First-principles data

| Formula | Space group | System | Theory | Result | measured |
|---|---|---|---|---|---|
| BiCd2O2(AsO4) | Cmc21 | - | r2SCAN | crystallographic density Dx 7.09 g/cm^3; energy relative to competing phases -25 meV/atom; cohesion energy 3.81 eV/atom | - |
| Re3Fe | I4/mmm, tetragonal | (112)-oriented surface | r2SCAN | work function φ 5.23 eV | - |
| MgPtIn | F-43m | - | r2SCAN | crystallographic density Dx 8.79 g/cm^3; energy relative to competing phases 13 meV/atom; cohesion energy 3.94 eV/atom; density of states at the Fermi energy 0.43 per eV per atom | - |
| NbIrTe4 | P2/m, monoclinic | - | r²SCAN+rVV10 | modulus of rigidity 13 GPa; Young's modulus 35 GPa | - |
| Cu2GaAlTe4 | I-4, tetragonal | (100)-oriented surface | the study of adsorption in HSE06 (starting from r²SCAN+rVV10's structures) | HSE06 ΔE_ads(O) 0.44 eV; HSE06 ΔE_ads(S) -1.07 eV; HSE06 adsorption energy of O relative to that of S 1.52 eV | - |
| RhGe | Pnma | - | r2SCAN | modulus of rigidity 64 GPa; Young's modulus 170 GPa | - |
| tetragonal rutile SnO2 | - | - | r²SCAN+rVV10 | E_f -1.95 eV/atom | formation enthalpy -580.8 kJ/mol (cassiterite, 298.15 K) |
| Sm5In2Te2 | Cmce, orthorhombic | (100)-oriented surface | r²SCAN+rVV10 | work function φ 3.52 eV | - |